DFT results

| compound | space group | case | theory | remark | result |
|---|---|---|---|---|---|
| BaCu2Ga5 | Immm, #71 | (010) slab, 14.2 Å film | HSE | - | density of states within about 0.2 eV of the Fermi level 0.244 states/eV per atom |
| Sc2Ag3 | I4/mmm | Cu substituting for Ag (next to 9 Ag and 5 Sc), 1 in 15 | r²SCAN | - | substitution energy 0.19 eV |
| ordered Sn1.5Si5.5C | P3m1, #156 | P replacing Si (P(Si)) (site 10 of 11), 9.09% P | HISS | - | density of states within about 0.4 eV of the Fermi level 0.134 states/eV per atom |
| Y7RuO12 | P1 | middle pair | HSE | - | theoretical widest gap near the Fermi level 2.379 eV; theoretical gap between filled and empty levels 2.379 eV; net spin moment of the cell 2 μB; largest spin moment on one atom 0.766 μB |
| Ti5MoMn6 | Immm, #71 | - | GGA-PBEsol | - | theoretical band gap 0.00 eV |
| PtPd3Sb | C2/m, #12 | Ag replacing Pd (Ag(Pd)) (next to 6 Pd, 1 Pt and 5 Sb), 1 in 18 | PET-MAD-S 1.6 (machine-learned potential) | - | substitution energy 0.57 eV |
| Sc2AlN3 | P21/m | - | GGA-PBEsol | without LO-TO splitting | top optical phonon 704 cm⁻¹ |
| YGeS | P4/nmm, #129 | - | GGA-PBEsol | - | lowest optical phonon at the zone centre (negative if imaginary) 80.45 cm⁻¹ |
| YFe6Ga6 | Immm, #71 | neutral vacant Fe site (Va(Fe)) (site 1 of 2), 26-atom cell | HSE | - | density of states within about 0.4 eV of the Fermi level 0.357 states/eV per atom; spin polarisation near the Fermi level -12.25 %; net spin moment of the cell 28.23 μB; largest spin moment on one atom 2.897 μB |
| AgAlTeSe | I212121 | - | PET-MAD-S 1.6+D3(BJ) (machine-learned potential) | - | bulk modulus 50 GPa |
| M-type gadolinium tantalate | C2/c, #15 | La replacing Gd (La(Gd)), 1 in 4 | GGA-PBEsol | - | lattice constant a 7.046 Å; lattice constant b 11.10 Å; lattice constant c 5.081 Å; mean distance from the doped site to its 8 nearest neighbours 2.454 Å; change in volume per atom 2.233 % |
| Pb2Hf5ZrO14 | Pm, #6 | - | r²SCAN | - | volume 14.4 Å³ per atom |
| ScGeTe | P4/nmm | (100) surface, 17.2 Å film | AM05 | - | work function 4.23 eV |
| YCuS2 | P3m1, #156 | - | GGA-PBEsol | - | elastic constant C13 52.59 GPa; elastic constant C33 156.7 GPa; elastic constant C44 26.30 GPa; Poisson's ratio (Hill average) 0.308; longitudinal speed of sound in a polycrystal 5.415 km/s; transverse speed of sound in a polycrystal 2.851 km/s |
| Cd4ZnS5 | Imm2 | - | r²SCAN | - | energy of formation -0.82 eV per atom |
| Y2IrNi | Fm-3m | - | BLYP | - | density of states within about 0.2 eV of the Fermi level 0.565 states/eV per atom; mean Fermi velocity 5.799 10⁵ m/s |